DFT results

Within AM05, a neutral Ga-on-Sb antisite in Ga3AlP2Sb2 (C2) (32-atom cell, from the pure elements) (remark: doubtful: it includes the strain energy of another functional's geometry) is found to have a formation energy of 1.58 eV.
A two-dimensional structure of ordered Sn0.8Ge0.2Se2 (C2/m, monoclinic) (1 layer) was studied in HSE06+D3, where its calculated smallest direct gap equals 1.284 eV.
Within MS1, Ni2AuSn4 (R-3m) is found to have a density of states within about 0.4 eV of the Fermi level of 0.350 states/eV per atom.
Within SevenNet-l3i5 (machine-learned potential), a silicon-on-aluminum substitution (next to 8 Al and 4 Ti) in Al6 Mo1 Ti1 (P4/mmm, tetragonal) (1 in 24) is found to have a substitution energy of -0.01 eV.
Within DFT-r2SCAN, a vanadium-on-rhenium substitution in Li2 O3 Re1 (R-3c, rhombohedral) (1 in 8) is found to have a lattice constant a of 4.967 Å, a lattice constant c of 14.77 Å, a mean distance from the doped site to its 6 nearest neighbours of 2.034 Å and a change in volume per atom of -1.131 %.
CrB-type vanadium monoboride (100) (4.5 Å film) was studied in PET-OMAD-S (machine-learned potential), where its surface energy equals 4.28 J/m².
A neutral aluminum vacancy (site 1 of 4) in ordered AlP0.25As0.75 (R3m, rhombohedral) (32-atom cell) was studied in DFT-PBEsol, where its calculated gap between filled and empty levels equals 0.000 eV.
Ge1 Sb1 Sc1 Te4 (Cm, monoclinic) was studied in DFT-HSE06, where its calculated band gap equals 0.77 eV.
The (11-20) surface of MgBeZnTe3 (P3m1) (4.2 Å film) was studied in DFT-r2SCAN, where its ionization potential equals 5.94 eV.
Within DFT-r2SCAN, a neutral Al-on-Mg antisite in Mg3Y3PdCuAl (P3) (27-atom cell, from the pure elements) is found to have a formation energy of -0.70 eV.
Within DFT-PBEsol, C1 Ge4 (110) (C2/m, monoclinic) (10.8 Å film) is found to have a work function of 4.37 eV.
Within DFT-HSE06, Bi2 Cs1 K2 Li1 Rb2 (R-3m, rhombohedral) is found to have a bulk modulus of 11 GPa.
A niobium-on-indium substitution in corundum-type indium sulfide (1 in 12) was studied in DFT-PBEsol (remark: doubtful: the moment doesn't fit the electron count, so bands are partly filled on this k-mesh), where its net spin moment of the cell equals 0.875 μB and its largest spin moment on one atom equals 0.430 μB.
Within SevenNet-0 (machine-learned potential), Al1 F2 H4 Lu1 (I4/mmm, tetragonal) is found to have a volume of 14.1 Å³ per atom.
Within DFT-r2SCAN, a neutral zinc vacancy (site 1 of 2) in Cd1 O3 Zn2 (P21, monoclinic) (24-atom cell) is found to have a net spin moment of the cell of 2 μB and a largest spin moment on one atom of 0.367 μB.
Within DFT (LDA), Ag2 Mg1 S4 Ti1 (I-4, tetragonal) is found to have a calculated band gap of 1.27 eV.
A tin-on-antimony substitution (5-fold site) in Ir4 Mg1 Sb3 Sr2 (P-4m2, tetragonal) (1 in 12) was studied in r2SCAN+SOC (remark: doubtful: it includes the strain energy of another functional's geometry), where its substitution energy equals 0.16 eV.
Within DFT-PBEsol, Hg1 Mg3 O2 S2 (C2, monoclinic) is found to have a bulk modulus of 79 GPa.
Within r2SCAN+D3(BJ), a neutral iodine vacancy in ordered ZrI0.5Br2.5 (Amm2, orthorhombic) (32-atom cell) is found to have a mean outward shift of the defect site's first shell of neighbours of 0.282 Å and a largest shift of a host atom of 0.283 Å.
A neutral zinc vacancy (site 2 of 2) in Cd1 Mg2 S4 Zn1 (P3m1, trigonal) (48-atom cell) was studied in DFT-PBEsol (remark: doubtful: the moment doesn't fit the electron count, so bands are partly filled on this k-mesh), where its net spin moment of the cell equals 1.75 μB and its largest spin moment on one atom equals 0.284 μB.
Within HISS, Ag2 Cr1 F8 Ga1 (010) (Cmmm, orthorhombic) (7.6 Å film) is found to have a net magnetic moment of 0.25 μB per atom.
Within DFT-r2SCAN, Ca1 Cu1 Mg1 (100) (P4/nmm, tetragonal) (16.9 Å film) is found to have a density of states within about 0.2 eV of the Fermi level of 0.648 states/eV per atom.
Ca1 La4 N4 (I4/m, tetragonal) was studied in DFT (LDA) (remark: doubtful: it includes the strain energy of another functional's geometry), where its formation energy equals -1.37 eV per atom.
Within TASK, a two-dimensional structure of Cl1 Sb1 Se1 (P3m1, trigonal) (4 layers) (remark: doubtful) is found to have a work function of 3.82 eV.